Bi2Pd2Sr (P2_1/m) | r2SCAN+rVV10 | width of the hyperbolic range of photon energy: 0.00 eV | chroma C*: 18 | lightness L*: 73 | redness a*: 7 | yellowness b*: 17 | least plasma energy over polarisations: 2.83 eV
GaN3SrZr (R3m) | r2SCAN+rVV10 | calculated least direct gap: 2.02 eV
CCdN2 (P6_3/mmc) | HSE06 | calculated least direct gap: 3.39 eV
Sr3Tl13 (Im-3m) | PBEsol | net moment: 0.00 μB/atom
Br3LaO (P2_1) | r2SCAN+rVV10 with independent particles and HSE06's gap, at long wavelengths | long-wave birefringence by independent particles: 0.713 | long-wave refractive index by independent particles: 2.24
AsLuOZn (R-3m) | r2SCAN | volume: 16.7 Å³/atom
Au6CaGe2 (P4/mmm) | r2SCAN | net moment: 0.00 μB/atom
Mg2Zr (P-3m1) | r2SCAN | net moment: 0.00 μB/atom
CdLi5O3 (C2/m) | r2SCAN | volume: 9.9 Å³/atom
La3H8 (Immm) | r2SCAN+rVV10 | spin polarisation of the current, negative for the minority spin: 0.0 % | root-mean-square Fermi velocity: 4.31 10⁵ m/s | lowest plasma frequency of any direction: 1.47 eV | resistivity times mean free path: 42.3 10⁻¹⁶ Ω m² | resistivity times mean free path, along the best axis: 26.7 10⁻¹⁶ Ω m² | resistivity times mean free path, along the worst axis: 87.1 10⁻¹⁶ Ω m²
cubic perovskite Cl3CsSn | r2SCAN+rVV10 | net moment: 0.00 μB/atom
AgCl6LaPb (P3) | HSE06 | calculated least direct gap: 4.98 eV